Simulation summary

Calculations on Ba3 O9 Sn2 Zr1 (Cmmm, No. 65) ((001) plane strained biaxially by -1.5%) with PBE yield a longest Ba–neighbour distance in the first coordination sphere of 2.980 Å and a strain perpendicular to the (001) plane of 0.952 %. Calculations on ordered Ta$_{0.5}$Nb$_{0.5}$O$_{2}$ (P2$_{1}$/c, No. 14) ((100) plane strained biaxially by +3.6%) with r2SCAN yield a cell length a of 5.610 Å, a unit cell dimension b of 5.122 Å, a c-axis length of 5.933 Å, a ρ of 7.647 g/cm³, a nearest-neighbor distance averaged over all atoms of 2.051 Å and a minimum distance from Nb to its nearest neighbors of 2.055 Å. With r2SCAN, we obtain for Li2PdIn (F-43m) a cell volume per atom of 16.1 A^3/atom. With rSCAN, we obtain for C1 Ge1 Si1 Sn1 (R3m, No. 160) a calculated band-gap energy of 0.00 eV.